Calculations on Au₃Ag₇ in C2/m with HSE06 yield an average DOS within approximately ±0.2 eV of the Fermi level of 0.237 states/eV per atom. Calculations on the (001) facet of Mg₂GaAl₂ in P2/m (film thickness 13.8 Å) with PBEsol yield an average DOS within approximately ±0.2 eV of the Fermi level of 0.540 states/eV per atom. With PBEsol, we obtain for the (11-20) facet of RuCo₃Ni₃ in R3m (film thickness 5.0 Å) an average DOS within approximately ±0.2 eV of the Fermi level of 1.530 states/eV per atom, a spin polarization near the Fermi level of -54.23 % and a largest local magnetic moment (spin contribution) of 1.906 Bohr magnetons. With r2SCAN, we obtain for LaPtAs in I4₁md an average DOS within approximately ±0.2 eV of the Fermi level of 0.420 states/eV per atom. With PBEsol, we obtain for the (010) surface of YPtAl in Pnma (6.6 Å film) an average DOS within approximately ±0.2 eV of the Fermi level of 0.855 states/eV per atom. Calculations on Ti₃Ga in Pmmn with WC yield an average DOS within approximately ±0.2 eV of the Fermi level of 0.929 states/eV per atom. With HSE06, we obtain for Y₂Cu₂Ga in Immm an average DOS within approximately ±0.2 eV of the Fermi level of 0.627 states/eV per atom. Calculations on the (10-10) facet of La₃FeAl₃Si₂ in P-62m (film thickness 18.3 Å) with r2SCAN yield an average DOS within approximately ±0.2 eV of the Fermi level of 0.441 states/eV per atom.